Calculated properties

BaSrNb<sub>2</sub>O<sub>6</sub> (R-3m), with the lattice vectors of BaSrTi<sub>2</sub>O<sub>6</sub>; DFT (LDA); electronic DOS in a window of about ±0.2 eV centered on the Fermi energy: 0.212 states/eV per atom
Al<sub>2</sub>PAs (P-4m2); GFN1-xTB (tight binding); wavenumber of the lowest-lying optical phonon at the Brillouin zone centre (negative if imaginary): 85.90 cm⁻¹
Ti2Cl3Br3, sheet; DFT-r2SCAN (remark: doubtful); electron affinity (EA): 5.0 eV
TiOF (R-3m), +1% biaxial strain in the (0001) plane, other dimensions held; DFT-PBEsol; electronic DOS in a window of about ±0.2 eV centered on the Fermi energy: 0.727 states/eV per atom; degree of spin polarisation around E<sub>F</sub>: 95.85 %; largest on-site spin moment: 0.906 Bohr magnetons; elastic strain energy: 2.162 meV atom⁻¹; average in-plane stress (tensile positive): 4.142 GPa
LiBS<sub>2</sub> (P3m1), uniaxial [0001] strain of +2%; DFT (LDA) (remark: without LO-TO splitting); maximum zone-center phonon frequency (no LO-TO splitting): 930 cm⁻¹
CdZnS2 (Cm), +1% uniaxial strain along [001]; DFT-PBEsol; cell parameter a: 13.03 Å; unit-cell parameter b: 3.907 Å; lattice parameter c: 6.948 Å; theoretical density: 4.606 g/cc; average nearest-neighbour interatomic distance: 2.373 Å; min. S–1NN distance: 2.320 Å
SnPbGe<sub>2</sub> (P-4m2); vdW-DF-cx; electronic DOS in a window of about ±0.2 eV centered on the Fermi energy: 0.117 states/eV per atom
Nb4TaN5 (P-6m2), -2% uniaxial strain along [0001]; DFT-PBEsol; calculated band-gap energy: 0.0 eV
In<sub>3</sub>SbP<sub>2</sub> (I-4m2), biaxially strained by -1.5% in the (110) plane; LDA+SOC; V/N: 27 Å3/atom
NbMoN<sub>2</sub> (P-3m1); PET-OMAD-S (machine-learned potential); V/N: 10 Å3/atom
Li2SnWO6 (P4/m), at 5 GPa; LAK (remark: doubtful); conduction-band effective mass: 1.72 m_e
MgTiInC (P-6m2); SevenNet-l3i5 (machine-learned potential); Hill shear modulus: 28.36 GPa; Young's modulus (Voigt–Reuss–Hill average): 75.02 GPa; C<sub>11</sub>: 153.5 GPa; C<sub>12</sub>: 60.77 GPa; C<sub>13</sub>: 30.30 GPa; C<sub>33</sub>: 105.2 GPa
CoNiCu2 (P3m1), -1% biaxial strain in the (0001) plane; EAM (force field); elastic strain energy: 2.479 meV atom⁻¹; average in-plane stress (tensile positive): -3.542 GPa
Ca<sub>2</sub>TaSnO<sub>6</sub> (P4/mmm); DFT-PBEsol; formation energy per atom: -2.4 eV per atom
Cd3S2Se (P3m1), -2% biaxial strain in the (10-10) plane; PET-OMAD-S (machine-learned potential); elastic strain energy: 4.787 meV atom⁻¹; average in-plane stress (tensile positive): -1.490 GPa
TaNbC (P2/m), biaxially strained by +1% in the (001) plane; SCAN; electronic DOS in a window of about ±0.2 eV centered on the Fermi energy: 0.250 states/eV per atom